MgHg₂CdGe₂Si₂P₈ in P4̄; a fit to the RPA's screening (on r²SCAN's bands); inverse screening length μ 1.23 Å⁻¹
Li₄Sc₃Zr₇Ir₈Cu₃Sn₆Sb₄ in Cm; r2SCAN; high-frequency relative permittivity 17.99; lowest zone-center optical phonon frequency 51 cm⁻¹; maximum phonon frequency ω_max at Γ (with NAC) 401 cm⁻¹